We ran LDA on Sr3Si2As4 in C2/c and found that its hole conductivity effective mass (directional harmonic mean) is 0.347 m_0.
We ran r2SCAN+D3(BJ) on Ta2NbVO10 in Amm2 (remark: doubtful) and found that its hole conductivity effective mass (directional harmonic mean) is 2.745 m_0.